compound	symmetry	system	method	remark	result
a shorted capacitor of polar (Pca21) Hf0.5Zr0.5O2 (001) between W(110) electrodes	-	8 cation planes thick, ordered alloy, bcc W strained to fit the film, abrupt single-domain model, polarization counted from cubic fluorite, with 1/6 O added for each outermost cation at its top interface, polarized toward the top interface	PBEsol on r2SCAN+rVV10 geometries	not checked against measurements; includes any change in the interface's reconstruction	uncorrected reaction energy for adding oxygen to the stoichiometric interface from O2 at 0 K -4.16 eV per O added
an adlayer of atomic I on Al-terminated θ-CuAl2(001)	-	1.46 nm² cell	rev-vdW-DF2	the surface itself rearranges	work function at a coverage of 7.5 per nm² 4.92 eV; average QTAIM (Bader) charge per adsorbate at 7.5 nm⁻² -0.64 e; work function at a coverage of 8.2 per nm² 5.02 eV; average QTAIM (Bader) charge per adsorbate at 8.2 nm⁻² -0.63 e
gaseous CF3OCF2	-	-	ωB97M-V//ωB97X-D3(BJ)	not checked against measurements	EA_ad 2.31 eV
amorphous-phase InGaZnO4	-	O atom (neighbours Ga at 1.89 Å (which has 4 O), Zn at 2.11 Å (5 O), In at 2.15 Å (5 O), In at 2.54 Å (6 O); 2.41 Å from the defect) at interstitial H (charge -1; as H on metal; nearest metals Zn at 1.8 Å, Ga at 1.8 Å, In at 2.1 Å, In at 2.7 Å and Zn at 3.1 Å)	HSE06 ΔSCF on r2SCAN geometries	not checked against measurements; a learned potential made the glass; usually not the lowest form at this charge; without the cell's charged background, about 0.2 eV higher per unit of positive charge	O 1s core-level shift (CLS) from the mean O binding energy in the pristine film -0.79 eV
one P atom adsorbed on the Ta-terminated side of a clean θ-TaN(0001) slab	-	-	transition-state theory on RPBE with rev-vdW-DF2's prefactor	the same calculation in r2SCAN+rVV10 missed its lab check on barriers	hop frequency per pathway in the easiest direction at 25 °C 19 s⁻¹; hop frequency per pathway in the easiest direction at 100 °C 3800 s⁻¹; hop frequency per pathway in the easiest direction at 250 °C 1.6e+06 s⁻¹; hop frequency per pathway in the easiest direction at 400 °C 4.5e+07 s⁻¹
pristine rhodium (111) substrate	-	surface Rh atom (bonded to 9 Rh, and to C of the adsorbate; 0.1 Å above the adsorbate-free surface's top heavy atom) beside reacted GaEt3 (split into C2H5Ga (on Rh) and 2 × C2H5 (on Rh)), coverage 1.01 per nm²	RPBE ΔSCF on r2SCAN+rVV10 geometries	its lab check passed, but had no case like this; other products may be lower	Fermi-referenced Rh 3d5/2 XPS binding energy calibrated to a single measured peak 307.04 eV; Rh 3d5/2 relative binding energy (substrate line set to zero) -0.18 eV
H–Si(100)(2×1) with one Si–H bond per dimer atom	-	band of the antisymmetric deformation of CH3 bonded to C (mixed with the scissor of CH2 bonded to C and N; antisymmetric deformation of CH3 bonded to N; 7 modes per cell) at the reacting site after the step Si-H* + Hf(NEtMe)4 → Si-Hf(NEtMe)3* + HNEtMe, 1.2 nm² cell	rev-vdW-DF2	not checked against measurements; the product may have lower forms	IR intensity per cell with the field normal to the surface 1.4 km/mol
clean (111) surface of copper	-	reaction RuCp2 → C10H9Ru* + H* (by C-H scission; RuCp2 = bis(cyclopentadienyl)ruthenium), 0.88 nm² cell	optB88-vdW//r2SCAN+rVV10	not checked against measurements	energy of the adsorbed products relative to the separated reactants, with surface annealing -0.27 eV
alpha-Ga2O3	R-3c	P on Ga's site, charge +2	DFT (PBEsol)	-	distance between P and its 3 nearest O neighbours 1.69 Å; P–O bond-stretching force constant (3 nearest O neighbours) 7.6 eV/Å²; d(P–O) for the 4th–6th nearest O atoms 1.84 Å; bond-stretching force constant k between P and its 4th through 6th closest O atoms -0.3 eV/Å²
fluorinated α-Al2O3(0001), with 15.3 bridging F per nm²	-	recoil ejection of O from the surface, kick along the outward normal to the O atom, which has 4 O-Al bonds to the surface and lies 2.07 Å below the highest atom, 1.37 nm² cell at 0 K	r2SCAN meta-GGA	-	mean length of its O-Al bonds to the surface (before the kick) 1.91 Å; q(O) of the kicked atom (Bader partitioning, before recoil) -1.66 e; average QTAIM charge of the Al atoms directly bonded to it before the impulse 2.52 e
gas-phase dissociative electron attachment e⁻ + In(MeCp)Me → InMe + MeCp⁻	-	-	B2GP-PLYP-D3(BJ)//ωB97X-D3(BJ)	not checked against measurements	minimum energy thermochemically required for the reaction at 0 K -0.47 eV
Al2O3 on GaAs(001) with As termination	-	As atom (bonded to 2 Al at 2.42 to 2.47 Å and 2 Ga at 2.55 to 2.56 Å; 0.7 Å into the GaAs from the interface) in a stack	PBEsol ΔSCF on HSE06 geometries	atoms' shifts narrowly missed their lab check; one small model of the interface	EB − ⟨EB⟩ for As 3d (average taken inside the GaAs) 0.24 eV; initial-state As 3d CLS (vs. GaAs interior average) 0.01 eV; As 3d final-state shift vs. the mean BE inside the GaAs layer 0.23 eV
methylated amorphous SiO2 with 2.8 Si-CH3/nm² and 1.4 OH/nm² (model of SiOCH)	-	reaction O-H* + RuCpEt(CO)2 → O-Ru(C5H5)(CO)2* + C2H6 (RuCpEt(CO)2 = dicarbonyl(cyclopentadienyl)(ethyl)ruthenium) at a full inhibitor layer of acetic acid (bound by AcOH + OH* → C2H3O2* + H2O; 0.7 per nm²), 1.45 nm² cell	rev-vdW-DF2//r2SCAN+rVV10	not checked against measurements; one patch of a glass that a learned potential made; the slab may have a lower form	ETS relative to the separated reactants 1.73 eV; ETS − EIS, with the adsorbed state as initial state (IS) 2.26 eV; ETS(inhibited) − ETS(uninhibited), each at its best site 0.89 eV; energy change of reaction from isolated reactants to adsorbed products -0.02 eV; overall reaction energy, separated reactants to separated products 0.21 eV
In4 Pb1 Sr3	Cmcm	r2SCAN structure, axes a < b < c	r2SCAN + spin-orbit coupling + Boltzmann transport with a constant mean free path	the same calculation in r2SCAN missed its lab check; the mean Hall coefficient's sign depends on the scattering that is assumed; so anisotropic that a polycrystal's value can lie far from the mean	initial slope dρ_H/dB of the ordinary Hall resistivity for B ∥ a at 295 K (negative if electron-like) -48.6 ×10⁻¹⁰ m³/C; ordinary Hall coefficient R0 at 295 K in a weak field parallel to b (negative for electron-like carriers) -13.0 ×10⁻¹⁰ m³/C; initial slope dρ_H/dB of the ordinary Hall resistivity at 295 K for B ∥ c (negative if electron-like) 31.4 ×10⁻¹⁰ m³/C; direction-averaged ordinary low-field Hall coefficient RH at 295 K (negative for electrons) -10.1 ×10⁻¹⁰ m³/C
gaseous TiCl3(NEtMe)	-	name: trichloro(ethylmethylamido)titanium	ωB97M-V//ωB97X-D3(BJ)	not checked against measurements; the ion is at best metastable	adiabatic ionisation energy 8.65 eV
free-standing (110) slab of tetragonal (P42/nmc) HfO2 with 6 cation layers	-	indexed on a 3.6 × 3.6 × 5.2 Å cell, with 2 NH3 taken up on each face per 26 Å² cell	r2SCAN+rVV10	not checked against measurements; the film left that phase as it relaxed, and what it became depends on the search; the phase may yet survive in DFT	cation layer 1–2 spacing (surface layer = 1, avg. of both sides) 2.626 Å; cation layer 2–3 spacing (surface layer = 1, avg. of both sides) 2.636 Å; cation layer 3–4 spacing (surface layer = 1, avg. of both sides) 2.632 Å
C	Fd-3m	P_i center	HSE06 hybrid DFT	a lower state may be missing; this method missed its lab check on levels	ZPL (e⁻ capture at q = +1) 3.72 eV; relaxation energy for electron capture in charge state +1 0.16 eV; mean phonon energy of the q → q − 1 electron-capture transition with q = +1 135 meV; lower bound to the Huang-Rhys S factor for electron capture at a centre in charge state +1 1.2; classical electron capture barrier for charge state +1 20.12 eV; Eem (radiative e⁻ capture, initial charge +1) 3.56 eV
Ga1 N1	-	W_i center, net spin 0 μB at charge +4 and 1 μB at charge +3, in a metastable form at charge +3	HISS	the carrier changes its orbital on the way; such barriers missed their lab check, and real ones can be far lower	electron capture barrier from Marcus theory (initial charge state +4) 0.42 eV; hole capture barrier Eb (classical, CCD, initial charge state q = +3) 0.18 eV; activation barrier for capture of a hole at charge +3, Marcus model 0.12 eV
formation of W(SiH2ClO)ClF4 from WOF4 and SiH2Cl2 via gas-phase addition	-	-	r2SCAN-D4//ωB97X-D3(BJ)	not checked against measurements	activation enthalpy at 298 K relative to the separated reactants on the singlet surface 64.3 kJ/mol
interstitial N2 in amorphous In-Ga-O (In:Ga = 1:1)	-	Fermi level at the conduction band minimum, against N2 gas	HISS	a learned potential made the glass; not checked against measurements; without dispersion	s.d. of the q = 0 defect formation energy (DFE) among sites next to voids 0.53 eV
two H sitting in one O vacancy of amorphous In-Ga-Zn oxide having In:Ga:Zn = 4:1:1	-	mean over sites	HISS + transition-state theory with r2SCAN prefactors	a learned potential made the glass; not checked against measurements; in r2SCAN it would probably ionise first at some sites	log10 rate constant (s⁻¹) at 100 °C for M–H → M′–H transfer over the lowest barrier, q = 0 -0.8; log10 rate constant (s⁻¹) at 250 °C for M–H → M′–H transfer over the lowest barrier, q = 0 3.1; log10 rate constant (s⁻¹) at 400 °C for M–H → M′–H transfer over the lowest barrier, q = 0 5.3
Ga vacancy in freestanding monolayer GaS	-	-	dielectric-dependent range-separated hybrid r2SCAN	one charge is never the lowest in HSE06 (negative U); such values missed their lab check	trap level Et − Ev (1+/0) 1.41 eV; trap depth Ec − Et (1+/0) 2.88 eV; ε(+1/0) − E_vac -5.93 eV; trap level Et − Ev (0/1-) 1.45 eV; trap depth Ec − Et (0/1-) 2.84 eV; ε(0/-1) − E_vac -5.89 eV
rhombohedral BaTiO3	-	As_O center	HSE06 hybrid DFT	a charge may not be stable; the host's gap is unsure; not checked against measurements	trap level Et − Ev (1+/0) 2.78 eV; trap depth Ec − Et (1+/0) 1.51 eV; trap level Et − Ev (0/1-) 2.91 eV; trap depth Ec − Et (0/1-) 1.38 eV
the gas-phase dissociation HOCH2CH2OH → HOCHCH2OH + H	-	parent molecule: ethylene glycol	CCSD(T)//ωB97X-D3(BJ)	not checked against measurements	D_0 4.02 eV
H-covered 4H-SiC(000-1)	-	reaction NH3(g) + H* → NH2* + H2(g) (exchange with a surface group; the two bonds swap partners) at a surface C atom, 0.98 nm² cell	transition-state theory on r2SCAN+rVV10	not checked against measurements	log10 of the rate in s⁻¹ per unoccupied site for gas-phase reactant at 1 Torr crossing the barrier at 1100 °C -8.3; log10 of the rate in s⁻¹ per unoccupied site for gas-phase reactant at 1 Torr crossing the barrier at 1350 °C -5.7; log10 of the rate in s⁻¹ per unoccupied site for gas-phase reactant at 1 Torr crossing the barrier at 1600 °C -3.8
the gas-phase dissociation Nb(O)Me3 → NbMe3 + O	-	-	B2GP-PLYP-D3(BJ)//ωB97X-D3(BJ)	not checked against measurements	D_0 8.29 eV
third saddle point along the reaction coordinate for Ge–Si cleavage by HF2⁻ in water (SiGe modeled as a Ge(SiH3)(OH)2-SiH3 cluster)	-	3 further explicit waters, etchant at 1 mol/L, associative path; at this point: H transfer	B3LYP-D4/C-PCM	-	germanium–silicon separation along the bond to the leaving group 4.048 Å; magnitude of the imaginary wavenumber 1027 cm^-1
the gas-phase ligand exchange WOF4 + Zn(C2H5)2 → WO(C2H5)F3 + Zn(C2H5)F	-	-	ωB97X-D3(BJ) (ωB97X-V for some structures)	-	ΔS‡ (298 K, 1 bar, singlet path, vs. separated reactants) -182.4 J/(mol K); zero-point energy correction to the activation enthalpy from separated reactants (singlet pathway) 1.9 kJ/mol
gas-phase reaction Hf(CH3O)(MeCp)2(CH3) + HOSiH2OSiH2OH → Hf(OSiH2OSiH2OH)(MeCp)2(CH3) + CH3OH	-	second reactant: a molecular model of a pair of neighbouring silanols; surface modeled: silica	transition-state theory with Eckart tunneling on ωB97M-V//ωB97X-D3(BJ)	not checked against measurements; a proton relay through the neighboring OH wasn't searched, and can be far lower; overstated, as the saddle lies below the reactants	log₁₀ of the second-order rate constant (cm³ molecule⁻¹ s⁻¹) in the infinite-pressure limit at 100 °C -15.3; log₁₀ of the second-order rate constant (cm³ molecule⁻¹ s⁻¹) in the infinite-pressure limit at 200 °C -15.9; log₁₀ of the second-order rate constant (cm³ molecule⁻¹ s⁻¹) in the infinite-pressure limit at 300 °C -16.3; log₁₀ of the second-order rate constant (cm³ molecule⁻¹ s⁻¹) in the infinite-pressure limit at 400 °C -16.6
clean (0001) surface of ruthenium	-	reaction HfI4 → HfI3* + I* at a full inhibitor layer of acetic acid (bound by AcOH → C2H3O2* + ½ H2; 7.6 per nm²), 1.57 nm² cell	optB88-vdW//r2SCAN+rVV10	not checked against measurements; the inhibitors move aside, over an unknown barrier	energy change of reaction from isolated reactants to adsorbed products -1.08 eV
V_O near the a-HfO2/a-InGaZn4O7 interface	-	0.2 Å into the amorphous HfO2 from interface 1, total charge 0, reaction: the O vacancy + H2 → 2 H on its cations	r2SCAN meta-GGA	one path at one site in one model; more than one step, with one saddle converged; not checked against measurements	Ea,fwd 0.39 eV; reverse reaction barrier 1.93 eV
amorphous indium-zinc oxide (1:3 In:Zn)	-	O atom (bonded to 2 In and 2 Zn at 1.97 to 2.18 Å) (the higher in coupling of 2 such), defect-free, quenched sample 3	HSE06 on r2SCAN geometries	such values missed their lab check; a learned potential made the glass	nuclear quadrupole coupling constant C_Q of ¹⁷O 3.35 MHz